| Crystal | System | Functional | Remark | Bond dissociation energy D_0 [eV] |
|---|---|---|---|---|
| gas-phase dissociation c-C4HF7 → C4HF6 (SMILES F[C]1C(F)C(F)(F)C1(F)F) + F | parent molecule: heptafluorocyclobutane | B2GP-PLYP-D3(BJ)//ωB97X-D3(BJ) | not checked against measurements | 4.82 |